Simulation summary

When LuCuO2 (space group R-3m, No. 166) is calculated with DFT (r2SCAN), the stabilisation energy of the self-trapped hole relative to the delocalised hole is 0.04 eV and the energy of the self-trapped hole level above the valence band maximum is 0.52 eV.
We ran DFT (r2SCAN) on AlTa4S8 (space group P6_3/mmc, No. 194) and found that its V/N is 17.9 Å³/atom.
We ran DFT (r2SCAN) on M-fergusonite praseodymium orthoniobate and found that its incompressibility is 110 GPa.
We ran DFT (r2SCAN) on a (1-11)-oriented Tl2GeO3 surface (space group P-1, No. 2) and found that its surface energy per unit area is 0.26 J/m^2.